When the (110) tetragonal Nb-V-Au compound Nb2VAu surface in P4/mmm (slab thickness = 11.4 Å) is calculated with HISS (remark: doubtful), the DOS within ~0.2 eV of E_F is 0.610 states/eV per atom.
We ran r²SCAN+SOC on the (001) monoclinic V-Mo compound V10Mo surface in C2/m (slab thickness = 11.2 Å) and found that its DOS within ~0.2 eV of E_F is 1.430 states/eV per atom.
When tetragonal strontium scandium phosphide (SrScP) in P4/nmm is calculated with PBEsol, the DOS within ~0.2 eV of E_F is 0.814 states/eV per atom, the Hill shear modulus is 22.34 GPa, the modulus of elasticity (Hill average) is 52.85 GPa, the elastic modulus C11 is 89.65 GPa, the elastic modulus C12 is 15.82 GPa and the elastic modulus C13 is 10.45 GPa.
We ran LDA on the (100) surface of TiIn3 in I4/mmm (8.3 Å film) and found that its DOS within ~0.2 eV of E_F is 1.079 states/eV per atom.
We ran r2SCAN on rhombohedral platinum telluride (Pt3Te2) in R32 and found that its DOS within ~0.2 eV of E_F is 0.296 states/eV per atom.
We ran HSE06 on orthorhombic La-Sn compound LaSn in Cmcm and found that its DOS within ~0.2 eV of E_F is 0.580 states/eV per atom and its mean Fermi velocity ⟨v_F⟩ is 4.357 10⁵ m/s.
We ran r2SCAN on a (100) film of SrAu5Zn (about 11 Å thick, with Pt for the outermost Au) (remark: doubtful) and found that its DOS within ~0.2 eV of E_F is 0.307 states/eV per atom.
When the (101) surface of RhSn2 in I4/mcm (10.6 Å film) is calculated with HISS, the DOS within ~0.2 eV of E_F is 0.434 states/eV per atom.
We ran r2SCAN on tetragonal Ta-Co compound TaCo3 in I4/mmm and found that its DOS within ~0.2 eV of E_F is 0.869 states/eV per atom, its mean Fermi velocity ⟨v_F⟩ is 3.019 10⁵ m/s, its spin polarisation in the vicinity of the Fermi level is -66.09 % and its maximum spin magnetic moment on a single atom is 1.261 Bohr magnetons.
We ran r2SCAN on the (110) tetragonal Rh-Al compound RhAl8 surface in I4/mmm (slab thickness = 11.9 Å) and found that its DOS within ~0.2 eV of E_F is 0.488 states/eV per atom.
We ran HSE06 on the (101) surface of HfTi2Ge2 in P4/mbm (12.2 Å film) and found that its DOS within ~0.2 eV of E_F is 0.533 states/eV per atom.
We ran PBEsol on the (11-20) surface of SrAuAg2 in R3m (7.0 Å film) and found that its DOS within ~0.2 eV of E_F is 0.361 states/eV per atom.
We ran r²SCAN+SOC on the (100) surface plane of monoclinic potassium silver indium chloride (KAgInCl6) in C2 (slab thickness = 6.9 Å) and found that its DOS within ~0.2 eV of E_F is 0.608 states/eV per atom.
We ran PBEsol on the (110) surface plane of tetragonal tin telluride (SnTe3) in P4/nmm (slab thickness = 9.3 Å) and found that its DOS within ~0.2 eV of E_F is 0.353 states/eV per atom.
When the (110) surface of TiTa2 in I4/mmm (11.6 Å film) is calculated with TASK, the DOS within ~0.2 eV of E_F is 1.406 states/eV per atom.
When the (11-20) rhombohedral Y-Sc-Pd-Zn compound YSc2Pd4Zn surface in R-3m (slab thickness = 9.1 Å) is calculated with PBEsol, the DOS within ~0.2 eV of E_F is 0.633 states/eV per atom.
When the (11-20) rhombohedral Co-Ag-Cu compound CoAgCu2 surface in R3m (slab thickness = 5.2 Å) is calculated with PBEsol, the DOS within ~0.2 eV of E_F is 0.754 states/eV per atom, the spin polarisation in the vicinity of the Fermi level is -47.54 % and the maximum spin magnetic moment on a single atom is 1.849 Bohr magnetons.
We ran r²SCAN+D3(BJ)-ATM on the (101) surface of ZrTiAg in P4/nmm (9.7 Å film) and found that its DOS within ~0.2 eV of E_F is 1.173 states/eV per atom.
We ran r2SCAN on the (0001) hexagonal Pt-In compound Pt3In surface in P63/mmc (slab thickness = 4.6 Å) and found that its DOS within ~0.2 eV of E_F is 0.997 states/eV per atom.
When the (11-20) surface plane of hexagonal europium palladium phosphide (EuPdP) in P63/mmc (slab thickness = 8.2 Å) is calculated with r2SCAN, the DOS within ~0.2 eV of E_F is 1.434 states/eV per atom, the spin polarisation in the vicinity of the Fermi level is 65.67 % and the maximum spin magnetic moment on a single atom is 6.769 Bohr magnetons.
When the (100) tetragonal Mn-Co-Ga compound MnCoGa surface in I4mm (slab thickness = 4.4 Å) is calculated with PBEsol, the DOS within ~0.2 eV of E_F is 0.703 states/eV per atom, the spin polarisation in the vicinity of the Fermi level is -11.99 % and the maximum spin magnetic moment on a single atom is 3.679 Bohr magnetons.
When tetragonal Cu-Al compound CuAl8 in I4/mmm is calculated with r2SCAN, the DOS within ~0.2 eV of E_F is 0.299 states/eV per atom.
We ran mTASK on ScAg2Zn in Cmcm and found that its DOS within ~0.2 eV of E_F is 0.481 states/eV per atom.
We ran N12 on tetragonal hafnium iron germanide (HfFeGe) in P4/nmm and found that its DOS within ~0.2 eV of E_F is 0.565 states/eV per atom.
When NiTeS in P3m1 is calculated with LDA (VWN), the DOS within ~0.2 eV of E_F is 0.460 states/eV per atom and the mean Fermi velocity ⟨v_F⟩ is 5.036 10⁵ m/s.
When the (100) surface plane of tetragonal titanium niobium germanide (TiNb4Ge3) in I4/mcm (slab thickness = 10.1 Å) is calculated with r2SCAN, the DOS within ~0.2 eV of E_F is 0.816 states/eV per atom.
We ran PBEsol on the (100) surface of RhPd2Cu5 in I4/mmm (9.5 Å film) and found that its DOS within ~0.2 eV of E_F is 0.984 states/eV per atom.
When the (001) surface plane of orthorhombic barium nickel germanide (BaNiGe) in Cmce (slab thickness = 11.6 Å) is calculated with optPBE-vdW, the DOS within ~0.2 eV of E_F is 0.960 states/eV per atom.
When the (100) tetragonal Mg-Zn-Al compound MgZn2Al2 surface in I4/mmm (slab thickness = 9.7 Å) is calculated with LDA (remark: doubtful), the DOS within ~0.2 eV of E_F is 0.411 states/eV per atom.
When a (100) surface slab of Ti-Sn compound Ti5Sn (approx. thickness 8 Å, Hf instead of the outermost Ti) is calculated with HISS, the DOS within ~0.2 eV of E_F is 0.574 states/eV per atom.
We ran LDA on a sheet of WSnS4 in C2/m (2 layers) and found that its DOS within ~0.2 eV of E_F is 0.357 states/eV per atom.
We ran HISS on the (110) tetragonal Ta-W compound Ta5W surface in P4/mmm (slab thickness = 9.2 Å) (remark: doubtful) and found that its DOS within ~0.2 eV of E_F is 0.614 states/eV per atom.